DFT results

compound  system  functional  remark  shortest F(adsorbate)–Cu(surface) bond length [angstrom]  F-Cu bond length to surface (max) [angstrom]  height h above the top non-H atom of the adsorbate-free slab [angstrom]
bare Cu2O(111)  F atom (bonded to 2 Cu of the surface) of reacted NF3 (split into NO (with O from the slab, with no bond to the surface) and 3 × F (on Cu)), coverage 0.81 per nm²  r2SCAN+rVV10  another termination may be more stable; the surface is metastable, as it has a lower form; includes a rearrangement of the slab; other products may be lower  2.01  2.03  0.4